First-principles data

formula, symmetry, case, theory, magnetic moment [μB/atom], experiment
MnCuZn6, P4/mmm, -, r2SCAN+rVV10, 0.42, -
Co2FeAl, Fm-3m, "uniaxial ε_[111] = +1.5%, ε⊥ = 0", DFT-PBEsol, 1.24, unstrained Co2FeAl (Fm-3m): saturation moment per atom = 1.38 μB (at 4.2 or 5 K)